{"compound": "NbNiAl2", "space_group": "I-4m2", "system": "(100) surface, 9.4 Å film", "method": "PBE", "electronic DOS in a window of about ±0.2 eV centered on the Fermi energy [states/eV per atom]": 0.801}
{"compound": "monoclinic C₅Ge₃Pb₃Si₄Sn", "space_group": "#6", "method": "r2SCAN", "V/N [Å3/atom]": 18.0}
{"compound": "SrCaPt3O8", "space_group": "R3m", "method": "WC", "reciprocal of the direction-averaged inverse hole effective mass [m0]": 2.466, "mixing energy relative to Ca₂Pt₃O₈ and Sr₂Pt₃O₈ in the R3̄m structure [meV per atom]": 5.023}
{"compound": "trigonal SnTe₄Zr", "space_group": "#156", "system": "neutral Oᵢ, 24-atom cell", "method": "PBE+D3(BJ)", "electronic DOS in a window of about ±0.4 eV centered on the Fermi energy [states/eV per atom]": 0.422}
{"compound": "rock-salt BP", "method": "HSE06", "computed band gap E_g [eV]": 0.00, "measured": "BP (F-43m): band gap = 2.0 eV (298 K)"}
{"compound": "monoclinic N₃Sc₂Y", "space_group": "#12", "system": "Cd_Sc (site 1 of 3), 1 in 8", "method": "PBE", "a-axis length [angstrom]": 17.19, "b lattice parameter [angstrom]": 3.311, "c lattice constant [angstrom]": 5.706, "average bond length at the dopant site (6 nearest neighbors) [angstrom]": 2.450, "relative variation of the volume per atom [%]": 1.592}
{"compound": "INa", "system": "(110)-oriented film, about 11 Å thick, with Li for the outermost Na", "method": "HSE06@PBE", "computed band gap E_g [eV]": 4.13}
{"compound": "orthorhombic Ag₂In₂SeTe₃", "space_group": "#42", "method": "MACE-MPA-0 (machine-learned potential)", "transverse wave speed c_T in a polycrystalline solid [km/s]": 1.420, "θ_D from the mean sound velocity [K]": 147.7}
{"compound": "Tc", "system": "(0001)-oriented film, about 9 Å thick, with W for the outermost Tc", "method": "PBE", "electronic DOS in a window of about ±0.2 eV centered on the Fermi energy [states/eV per atom]": 1.154}
{"compound": "zinc-blende SiGe", "space_group": "F-43m", "method": "PBE", "V/N [Å3/atom]": 22.1}
{"compound": "(112̄0) trigonal BInP₂ surface", "space_group": "#156", "system": "5.5 Å film", "method": "PBE+D3(BJ)", "electronic DOS in a window of about ±0.2 eV centered on the Fermi energy [states/eV per atom]": 0.317}
{"compound": "MnFeP2Te6", "space_group": "R3", "system": "sheet, 2 layers", "method": "HSEsol", "magnetic moment per atom [μB/atom]": 0.34}
{"compound": "orthorhombic ordered Hf₀.₂₅Ti₀.₇₅N", "space_group": "#47", "system": "neutral V_N (site 2 of 3), 32-atom cell", "method": "PBEsol", "electronic DOS in a window of about ±0.4 eV centered on the Fermi energy [states/eV per atom]": 0.396}
{"compound": "hexagonal CaHgOS", "space_group": "#186", "system": "Sc_Ca, under +1.6% of biaxial strain in the (0001) plane (on the ordered crystal's own axes), 1 in 8", "method": "PBEsol", "a-axis length [angstrom]": 3.895, "c lattice constant [angstrom]": 11.97, "average bond length at the dopant site (3 nearest neighbors) [angstrom]": 2.032, "relative variation of the volume per atom [%]": -0.302}
{"compound": "WMoGe2Si2", "space_group": "C2/m", "system": "(100) surface, 16.0 Å film", "method": "r2SCAN", "electronic DOS in a window of about ±0.2 eV centered on the Fermi energy [states/eV per atom]": 0.292}
{"compound": "cubic Co₄MoSi₄V₃", "space_group": "#215", "method": "r2SCAN", "remark": "doubtful", "electronic DOS in a window of about ±0.4 eV centered on the Fermi energy [states/eV per atom]": 0.428}
{"compound": "cubic ordered Al₀.₂₅Ga₀.₇₅N", "space_group": "#221", "method": "PBEsol", "remark": "doubtful", "static k value": 41.1}
{"compound": "hexagonal SSeV", "space_group": "#186", "system": "2D sheet, 2 layers", "method": "PBE+D3(BJ)", "mean nearest-neighbour distance [angstrom]": 2.393, "height difference Δz between the highest and lowest atoms [angstrom]": 9.122, "average interlayer spacing [angstrom]": 6.028}
{"compound": "AgNO2", "space_group": "Imm2", "method": "LAK", "computed E_g (direct) [eV]": 2.099}
{"compound": "SnSi2CGe2", "space_group": "P3m1", "system": "(11-20) surface, 3.8 Å film", "method": "r2SCAN", "mean nearest-neighbour distance [angstrom]": 2.112, "extent of the slab's atomic coordinates along the surface normal [angstrom]": 2.694, "smallest interatomic separation [angstrom]": 1.785}
{"compound": "(112̄0) monoclinic ordered Ga₀.₄Al₀.₆Sb surface", "space_group": "#8", "system": "8.7 Å film", "method": "vdW-DF-cx", "electron affinity (EA) [eV]": 4.13}
{"compound": "trigonal As₂B₃Sb", "space_group": "#156", "method": "PBEsol", "a-axis length [angstrom]": 3.485, "c lattice constant [angstrom]": 8.547}
{"compound": "(010) orthorhombic CN₂NbZr₂ surface", "space_group": "#44", "system": "4.5 Å film", "method": "r2SCAN", "remark": "doubtful", "electronic DOS in a window of about ±0.2 eV centered on the Fermi energy [states/eV per atom]": 0.417}
{"compound": "(101̄0) hexagonal AuZn surface", "space_group": "#194", "system": "10.5 Å film", "method": "PBE", "surface formation energy [J/m^2]": 0.50}
{"compound": "HfO2", "system": "(100) film, about 9 Å thick", "method": "PBEsol", "computed E_g (direct) [eV]": 3.270}
{"compound": "monoclinic HfS₂TaTe₂", "space_group": "#10", "system": "2D sheet, 3 layers", "method": "rev-vdW-DF2", "work function Φ [eV]": 4.79}
{"compound": "(010) orthorhombic ordered W₀.₅Mo₀.₅ surface", "space_group": "#65", "system": "8.9 Å film", "method": "revPBE", "remark": "doubtful: it includes the strain energy of another functional's geometry", "surface formation energy [J/m^2]": 2.88}
{"compound": "orthorhombic PtSi₂Ti", "space_group": "#31", "method": "PBE", "heat of formation [eV/atom]": -0.57}
{"compound": "TaRu2Al", "space_group": "P4/mmm", "system": "Nb substituting for Ta, 1 in 8", "method": "PBE", "electronic DOS in a window of about ±0.4 eV centered on the Fermi energy [states/eV per atom]": 0.263}
{"compound": "alpha-N₃Na", "method": "PBEsol", "computed band gap E_g [eV]": 3.91}
{"compound": "orthorhombic Rb₂Se₃", "space_group": "#36", "method": "PBEsol", "heat of formation [eV/atom]": -0.80}
{"compound": "costibite CoSbS", "space_group": "Pmn21", "system": "(100) surface, 8.9 Å film", "method": "PBEsol", "surface formation energy [J/m^2]": 1.28}